Simulation summary

Crystal	Symmetry	Case	Theory	Remark	Result
FrAgCu2Se2	C2/m	biaxially strained by -2% in the (010) plane	PBEsol+SOC	-	theoretical band gap 1.6 eV
BaPO3	C2/m	-	HSE06	-	theoretical smallest direct gap 2.784 eV
TlInS	Cmcm	-0.8% biaxial strain in the (001) plane	PBEsol	-	volume 26 Å³/atom
HfNbC2	R-3m	biaxially strained by +3% in the (11-20) plane	LDA+SOC	-	theoretical band gap 0.0 eV
Mg3VO4	P2/c	ε_biax = -3.6% in the (100) plane, all other strains zero	mTASK	-	largest spin moment on one atom 2.650 μB
Ti6Ga2P	P-62m	-	PBEsol	-	volume 16 Å³/atom
KS8	I4/mmm	-	LDA	-	lowest optical phonon at the zone centre (negative if imaginary) -140.2 cm⁻¹
Y2Fe2CSi2	C2/m	at 1.5 GPa	rMS-RPBEl	-	density of states within about 0.2 eV of the Fermi level 0.436 states/eV per atom
SnGeO4	I41md	-	optB88-vdW	-	volume 11 Å³/atom
Mn3FeNi2	P4/mmm	-	r²SCAN	without LO-TO splitting	highest zone-center phonon 291 cm-1
palmierite-type Ba3P2O8	-	strained +6.75% in shear between [1-100] and [11-20]	HISS	-	theoretical band gap 7.9 eV
Y3RuAl3Sn2	P-62m	-	MACE-MPA-0 (machine-learned potential)	-	elastic constant C44 67.99 GPa; Poisson's ratio (Hill average) 0.247; longitudinal speed of sound in a polycrystal 4.892 km/s; transverse speed of sound in a polycrystal 2.836 km/s; elastic Debye temperature 334.2 K
Cd6Te3S2Se	Cm	-	PBEsol	-	formation energy -0.5 eV/atom
ScZr4Sn	Cmmm	-	r²SCAN	-	lowest optical phonon at the zone centre (negative if imaginary) 101.2 cm⁻¹
BaAg2SnS2Te2	C2	-	HSE06	-	volume 31 Å³/atom
CsHF	C2/m	-	r²SCAN	-	static dielectric constant 6
NiCo2In3	P4/mmm	-	r²SCAN	doubtful	lowest optical phonon at the zone centre (negative if imaginary) 88.00 cm⁻¹
FeRhCoSi	F-43m	-	rev-vdW-DF2	-	theoretical band gap 0.0 eV
SrPb2SnO	P4/mmm	-	PBEsol	-	formation energy -0.8 eV/atom
Mg2Zn2Se3Te	Cm	-	HSE06	-	mean distance from Zn to its 4 nearest neighbours 2.532 Å; mean distance from Mg to its 4 nearest neighbours 2.629 Å
AlIn3Te4	Pm-3m	-	LDA	without LO-TO splitting	highest zone-center phonon 136 cm-1
AlSiO3	P-31m	-	r²SCAN	doubtful	mean lattice thermal conductivity at 300 K with a single isotope of each element 59.64 W/(m K)
BaPt2Zn2	I4/mmm	under 3 GPa	HSE06	-	density of states within about 0.2 eV of the Fermi level 0.274 states/eV per atom
LaAlTa2O8	Cmmm	-	HSE06	-	volume 12 Å³/atom